Simulation summary

Task: estimate the r²SCAN result for brittle cleavage on a (111) plane containing an interstitial hydrogen layer in Rh [Fm-3m] (15.99 H atoms/nm² (1 per primitive in-plane cell), charge-neutral supercell, cleavage plane between atomic layers 2.19 Å apart, H in the crystal prior to cleavage).
Answer: net Bader charge of hydrogen -0.08 e, d_min(H-Rh) 1.97 Å and length increase ΔL perpendicular to the sheet 0.26 Å

Task: estimate the HISS result for a complex of one oxygen vacancy and 2 hydrogen atoms near the interface between HfO2/SiO2 and Si0.75Ge0.25(001) strained to the Si lattice (in amorphous SiO2 on top of Si0.75Ge0.25(001), 1.3 Å away from their boundary, interface 1) (remark: one site in one model; shallow levels aren't counted).
Answer: equilibrium defect charge state across the full band gap of Si0.75Ge0.25 0.00 e

Task: estimate the harmonic transition-state theory on RPBE//rev-vdW-DF2 result for O3* → O2* + O* on Ni(111) (remark: it probably has a faster way to split; no saddle, as the path falls straight to the products; further bonds break past the saddle).
Answer: 300 °C reverse rate constant per site at unit coverages, log10(k/s⁻¹) -7.6

Task: estimate the r2SCAN+rVV10 result for a T-phase (P42/nmc) ZrO2 (112) film with 8 layers of metal ions and vacuum on both sides (each surface loses 1 O per 37 Å² cell and gains 2 F per O lost, hkl referred to a 3.6 × 3.6 × 5.2 Å cell) (remark: not checked against measurements; the bare film is only metastable; it may have no barrier to the lower form; only metastable).
Answer: oxygen-to-fluorine substitution energy of the bare film per O replaced by 2 F (reactant HF, byproduct H2O, negative if favorable) -3.167 eV and change in ionization potential relative to the bare film (from the bulk VBM, averaged over both surfaces) 1.71 eV

Q: What does r²SCAN give for Fe migration by the vacancy mechanism in MoN [Pnma] (on Mo's site, paired with a vacancy of Mo, axes b < c < a, rich limits set by the pure elements or spontaneous vacancies, ignoring other compounds) (remark: this method missed its lab check; the perfect host can distort, which makes this less sure; diffusion in real samples may be far faster)?
A: The Mo-rich activation energy for diffusion via equilibrium vacancies is 3.25 eV and the N-rich activation energy for diffusion via equilibrium vacancies is 2.22 eV.

Task: estimate the rev-vdW-DF2//r2SCAN+rVV10 result for the reaction O-AlMeCl* + O3 → O-AlCl(CH2-OOOH)* (oxidant's insertion; following O-H* + AlMe2Cl → O-AlMeCl* + CH4; the grafted Al is bonded to one O and one OH of the surface) on α-cristobalite SiO2(101) with 4.9 single silanols per nm² (1.63 nm² cell) (remark: not checked against measurements; one determinant describes ozone poorly; the saddle may be that of another motion).
Answer: energy barrier measured from the adsorbed state 0.72 eV, apparent activation energy (TS relative to the separated reactants) 0.38 eV, backward reaction barrier 2.29 eV and overall energy barrier (largest rise from any state to a later one) 0.72 eV

Task: estimate the DD-r2SCAN result for a copper atom occupying a silicon lattice site (Cu_{Si}) in Si2N2O [Cmc2_1] (spin-polarized, total moment 3 μB at charge state 0 and 2 μB at charge state -1).
Answer: generalised configuration coordinate offset ΔQ between the 0 and -1 charge states 1.74 amu^½ Å and largest shift in atomic position between the relaxed 0 and -1 charge states 0.14 Å

Task: estimate the CCSD(T)//ωB97X-D3(BJ) result for the gas-phase dissociative electron attachment e⁻ + In(NHMe)3 → In(NHMe)2⁻ + NHMe (remark: not checked against measurements).
Answer: 0 K thermochemical threshold energy 0.80 eV

Q: What does transition-state theory with Eckart tunneling on PBE0-D3(BJ)//ωB97X-D3(BJ) give for the gas-phase oxidative addition Pt(CH3)2(cod) + SiH2Cl2 → Pt(SiH2Cl)(CH3)2(cod)Cl (cod: 1,5-cyclooctadiene) (remark: the same calculation in ωB97M-V missed its lab check on rates; part of the path wasn't followed, so the barrier may be higher; may be far slower at low pressure)?
A: The log₁₀ of the second-order rate constant (cm³ molecule⁻¹ s⁻¹) in the infinite-pressure limit at 100 °C is -27.9, the log₁₀ of the second-order rate constant (cm³ molecule⁻¹ s⁻¹) in the infinite-pressure limit at 200 °C is -25.2, the log₁₀ of the second-order rate constant (cm³ molecule⁻¹ s⁻¹) in the infinite-pressure limit at 300 °C is -23.5 and the log₁₀ of the second-order rate constant (cm³ molecule⁻¹ s⁻¹) in the infinite-pressure limit at 400 °C is -22.2.

Task: estimate the HSE06 ΔSCF on r2SCAN geometries result for an O atom (neighbours Ga at 1.97 Å (which has 6 O), In at 2.06 Å (5 O), In at 2.22 Å (6 O), Ga at 2.30 Å (5 O); 2.05 Å from the defect) at an O vacancy (charge +2; the missing O was bonded to 2 In and 1 Ga; nearest metals In at 2.2 Å, In at 2.2 Å, Ga at 2.9 Å, In at 3.1 Å and Ga at 3.2 Å) in amorphous In-Ga-O with In:Ga = 2:1 (remark: not checked against measurements; a learned potential made the glass; without the cell's charged background, about 0.2 eV higher per unit of positive charge).
Answer: O 1s BE shift vs. mean O BE of the defect-free film -0.03 eV

Q: What does RPBE ΔSCF on r2SCAN+rVV10 geometries give for a surface W atom (bonded to 10 W, and to O and C of the adsorbate; 0.1 Å above the adsorbate-free surface's top heavy atom; one of 5 alike) beside the adsorbed product of the step W(CO)5* → W(CO)4* + CO* (earlier: W(CO)6 dissociates at its bond to CO) on clean W(110) (surface coverage 0.88 nm⁻²) (remark: its lab check passed, but had no case like this; the product may have lower forms)?
A: The W 4f7/2 BE (vs. E_F, one-point calibration to experiment) is 31.55 eV and the ΔE_B(W 4f7/2) relative to the substrate line is 0.16 eV.

Task: estimate the r2SCAN+rVV10 result for rock-salt MgO with 2 Y for Mg and 1 Mg vacancy in 16 formula units (lowest arrangement found, stress-free, space group C2, pseudocubic axes a ≤ b ≤ c) (remark: not checked against measurements).
Answer: lattice parameter a 4.271 Å, lattice parameter b 4.309 Å, unit cell parameter c 4.309 Å, V_f.u. 19.82 Å3 and largest deviation of α, β or γ from 90° 0.5 deg

Task: estimate the ωB97M(2) with measured sublimation enthalpies and rev-vdW-DF2's formation energy of the solid result for the reaction 5 MoOCl4(g) + 4 Si2Cl6(g) + 17 H2(g) → Mo5Si3(s) + 5 SiCl4(g) + 24 HCl(g) + 5 H2O(g) (remark: the same calculation in ωB97M-V missed its lab check).
Answer: reaction enthalpy ΔH at T = 298 K -3.08 eV

Q: What does HSE06 ΔSCF on r2SCAN+rVV10 geometries give for a C atom (in C5H2F6O2; bonded to H and 2 C) of reacted hexafluoroacetylacetone (enol) (inserted into a surface Ge-Si bond) on Si0.5Ge0.5(100) with every Si–Ge dimer saturated by OH (on Si) and H (on Ge), adjacent dimers in a row oppositely oriented (surface coverage 0.82 nm⁻²) (remark: not checked against measurements; one random arrangement of the alloy; other products may be lower)?
A: The C 1s core-electron binding energy shift (ΔCEBE) relative to C bonded to H and 2 C in the free Hhfac molecule is -2.78 eV.

Q: What does harmonic transition-state theory on RPBE//rev-vdW-DF2 give for the reaction SiH3CH3* → SiH2CH3* + H* on Si-terminated NiSi2(111) precovered with 15.6 Si per nm² (1.15 nm² cell)?
A: The log10 of the reaction probability per gas-surface collision at 300 °C is -12.7.

Task: estimate the r2SCAN-D4/SMD//B3LYP-D4 result for the aqueous SiF3-OSi(OH)3 + H2O2 reaction (Si–O cleaved, etchant O–O bond preserved, SiO2 cluster model) (with 3 extra explicit water molecules and 1 M etchant, via an associative route) (remark: this method missed its lab check).
Answer: Gibbs free energy change for forming the third intermediate (adduct) from the isolated reactants at 25 °C 33.6 kJ/mol, Gibbs energy ΔG of the fourth TS (silicon–oxygen bond cleavage and hydrogen transfer) relative to the separate reactants at 25 °C 43.7 kJ/mol and ΔG_PC relative to isolated reactants (T = 25 °C) 37.8 kJ/mol

Task: estimate the harmonic transition-state theory on RPBE//rev-vdW-DF2 result for Ir(CH2CHCH2)3* → Ir(CH2CHCH2)2(CH2CHCH)* + H* on Ir(100).
Answer: lg(k_fwd/s⁻¹) at 200 °C 9.0, lg(k_fwd/s⁻¹) at 300 °C 9.8, lg(k_fwd/s⁻¹) at 400 °C 10.4, 300 °C reverse rate constant per site at unit coverages, log10(k/s⁻¹) -14.0 and log10 of the reaction probability per gas-surface collision at 300 °C -6.3

Task: estimate the HSE result for a silicon atom occupying a hafnium lattice site next to a scandium atom occupying a hafnium lattice site (Si_{Hf}–Sc_{Hf}) in m-HfO2 (charge -2, spin 1/2, about C1 symmetry, nucleus: Sc with 7 O at 2.05 to 2.31 Å, part of the defect, 2.88 Å from the atom with the most spin) (remark: transition-metal guests' couplings missed their lab check).
Answer: isotropic ⁴⁵Sc hyperfine coupling constant A_iso 6.23 MHz and anisotropic hyperfine constant b of ⁴⁵Sc (A∥ = a + 2b) 0.73 MHz

Q: What does HISS give for a threefold-coordinated Ga with a dangling bond, bonded to two As and one O, near the interface of Al2O3 on the cation-terminated In0.5Ga0.5As(001) surface (0.5 Å into the In0.5Ga0.5As from interface 2, the lower cation-terminated (001) face of In0.5Ga0.5As against Al2O3, total charge 0, reaction: among the atoms of Ga-H + H′2, a step that breaks In-H and H-H and forms Ga-H, In-O and H-H) (remark: one path at one site in one model; a more direct path may be much lower; the reactants have a lower arrangement; not checked against measurements)?
A: The E_a (forward) is 0.24 eV.

Q: What does HSE06//r2SCAN+rVV10 give for the removal of one surface atom as GaCl3(g) on (10-10) surface of GaN, capped with one OH per top-layer Ga and one H per top-layer N, after uptake of 4.1 HCl per nm² (0.99 nm² supercell) (remark: not checked against measurements; a rebuilt layer, which a real surface needn't reach; an upper bound)?
A: The removal energy at the easiest site found, with any ligands taken from the surface is 1.63 eV.

Task: estimate the r2SCAN molecular dynamics result for a lattice As atom given an initial recoil energy in aluminum arsenide AlAs [F-43m] (E_PKA = 32.6 eV, one run, T = 0 K, 144 atoms, CN = 4 (Al), initial velocity ≈3° off [110] and 33° off the PKA→bonded neighbor vector, impact parameter b = 0.2 Å to As 4.0 Å ahead).
Answer: PKA kinetic energy at t = 6.18 fs 30.61 eV, PKA kinetic energy at t = 8.74 fs 28.50 eV, PKA kinetic energy at t = 12.78 fs 24.41 eV, PKA kinetic energy at t = 18.66 fs 20.65 eV, PKA kinetic energy at t = 26.61 fs 16.89 eV and PKA kinetic energy at t = 40.96 fs 4.53 eV

Task: estimate the PBEsol on HSE06 geometries result for Hf on Ge's site next to a vacancy of O in α-quartz GeO2 [P3121] (charge +1, spin 1/2, about C1 symmetry, nucleus: Ge with 3 O at 1.77 to 1.78 Å, with the most spin) (remark: this charge is never the stable one).
Answer: e²qQ/h of ⁷³Ge -8.79 MHz and spin-up minus spin-down electron count in the atom's Voronoi cell 0.562 electrons

Q: What does r²SCAN give for Li-for-Nb substitution in amorphous NbN (avg. over sites) (remark: not checked against measurements; a learned potential made the glass)?
A: The substitution energy relative to bulk Li and bulk Nb is 0.30 eV.

Q: What does r2SCAN+rVV10 on r2SCAN geometries give for an interstitial Rb in p-OSG (SiCOH), CH3/Si = 2/3 (for q = 0, averaged over cells with only the lowest-energy site of each counted) (remark: not checked against measurements; the glass is a bond-switching model; charge or spin leaves the guest in some cells)?
A: The solution energy with respect to elemental bulk Rb is 0.15 eV and the E_sol vs. isolated Rb atom is -0.68 eV.